Calculations on In0.0625Ga0.9375N/In0.125Al0.875N on GaN(0001) with HSE06 + spin-orbit coupling yield a conduction band offset ΔE_c (positive if lower in the first layer) of 0.835 eV, a theoretical band gap of the first layer of 2.962 eV and a theoretical band gap of the second layer of 4.338 eV.
Calculations on β-Al1.25Ga0.75O3/β-Al0.5Ga1.5O3, strained to β-Ga2O3 (010) with a dielectric-dependent hybrid + spin-orbit coupling yield a conduction band offset ΔE_c (positive if lower in the first layer) of -0.795 eV, a theoretical band gap of the first layer of 6.367 eV and a theoretical band gap of the second layer of 5.440 eV.
Calculations on In0.3125Ga0.6875As0.4375P0.5625/In0.3125Al0.6875As0.25P0.75, strained to GaAs (110) with HSE06 + spin-orbit coupling yield a conduction band offset ΔE_c (positive if lower in the first layer) of 0.053 eV, a valence band offset ΔE_v (positive if lower in the second layer) of 0.466 eV, a theoretical band gap of the first layer of 1.558 eV and a theoretical band gap of the second layer of 2.077 eV.
Calculations on YInO3/KTaO3, strained to KTaO3 (001) with a dielectric-dependent hybrid + spin-orbit coupling (remark: this method failed a lab check: barrier for electrons) yield a conduction band offset ΔE_c (positive if lower in the first layer) of -1.239 eV.
Calculations on ZnS0.4375Se0.5625/ZnSe, strained to ZnSe (001) with HSE06 + spin-orbit coupling yield a conduction band offset ΔE_c (positive if lower in the first layer) of -0.063 eV, a valence band offset ΔE_v (positive if lower in the second layer) of -0.162 eV, a theoretical band gap of the first layer of 2.549 eV and a theoretical band gap of the second layer of 2.323 eV.
With HSE06 + spin-orbit coupling, we obtain for AlSb/Al0.625Ga0.375As0.0625Sb0.9375, strained to AlSb (001) a conduction band offset ΔE_c (positive if lower in the first layer) of -0.076 eV, a valence band offset ΔE_v (positive if lower in the second layer) of -0.192 eV, a theoretical band gap of the first layer of 1.543 eV and a theoretical band gap of the second layer of 1.275 eV.
Calculations on Al0.0625Ga0.9375As0.5P0.5/In0.625Ga0.375As0.1875P0.8125, strained to GaAs (001) with HSE06 + spin-orbit coupling yield a conduction band offset ΔE_c (positive if lower in the first layer) of -0.323 eV, a valence band offset ΔE_v (positive if lower in the second layer) of 0.078 eV, a theoretical band gap of the first layer of 1.750 eV and a theoretical band gap of the second layer of 1.505 eV.
With a dielectric-dependent hybrid + spin-orbit coupling, we obtain for β-Ga2O3/β-Al1.25In0.5Ga0.25O3, strained to β-Al1.25In0.5Ga0.25O3 (010) a conduction band offset ΔE_c (positive if lower in the first layer) of 0.444 eV, a theoretical band gap of the first layer of 5.001 eV and a theoretical band gap of the second layer of 5.591 eV.
Calculations on GaAs/Zn0.375Mg0.625S, strained to GaAs (110) with HSE06 + spin-orbit coupling (remark: this method failed a lab check: barrier for electrons) yield a conduction band offset ΔE_c (positive if lower in the first layer) of 0.307 eV.
With HSE06 + spin-orbit coupling, we obtain for Zn0.125Mg0.875Se0.5625Te0.4375/Zn0.75Cd0.25Se0.1875Te0.8125 on GaSb(001) a conduction band offset ΔE_c (positive if lower in the first layer) of -0.250 eV, a valence band offset ΔE_v (positive if lower in the second layer) of -0.857 eV, a theoretical band gap of the first layer of 2.730 eV and a theoretical band gap of the second layer of 1.623 eV.
With HSE06 + spin-orbit coupling, we obtain for AlAs0.5625P0.4375/Al0.375Ga0.625As on GaAs(110) a conduction band offset ΔE_c (positive if lower in the first layer) of 0.341 eV, a valence band offset ΔE_v (positive if lower in the second layer) of -0.519 eV, a theoretical band gap of the first layer of 1.989 eV and a theoretical band gap of the second layer of 1.811 eV.
Calculations on In0.0625Al0.5Ga0.4375N/AlN, strained to Al0.375Ga0.625N (0001) with HSE06 + spin-orbit coupling yield a conduction band offset ΔE_c (positive if lower in the first layer) of 1.051 eV, a theoretical band gap of the first layer of 3.836 eV and a theoretical band gap of the second layer of 5.286 eV.
With HSE06 + spin-orbit coupling, we obtain for Si0.71875Ge0.25Sn0.03125/Si0.5Ge0.5, strained to Si0.5Ge0.5 (001) a conduction band offset ΔE_c (positive if lower in the first layer) of 0.165 eV, a valence band offset ΔE_v (positive if lower in the second layer) of -0.113 eV, a theoretical band gap of the first layer of 0.917 eV and a theoretical band gap of the second layer of 0.968 eV.
With a dielectric-dependent hybrid + spin-orbit coupling, we obtain for La0.5Bi0.5YO3/LaInO3 on LaInO3(001) (remark: this method failed a lab check: barrier for electrons) a conduction band offset ΔE_c (positive if lower in the first layer) of 0.085 eV.
With HSE06 + spin-orbit coupling, we obtain for AlAs/Al0.5625Ga0.4375As0.4375P0.5625 on GaAs(001) a conduction band offset ΔE_c (positive if lower in the first layer) of -0.043 eV, a valence band offset ΔE_v (positive if lower in the second layer) of -0.071 eV, a theoretical band gap of the first layer of 1.971 eV and a theoretical band gap of the second layer of 1.858 eV.
With HSE06 + spin-orbit coupling, we obtain for Al0.6875Ga0.3125As0.9375Sb0.0625/GaAs, strained to GaAs (001) a conduction band offset ΔE_c (positive if lower in the first layer) of -0.225 eV, a valence band offset ΔE_v (positive if lower in the second layer) of -0.256 eV, a theoretical band gap of the first layer of 1.786 eV and a theoretical band gap of the second layer of 1.304 eV.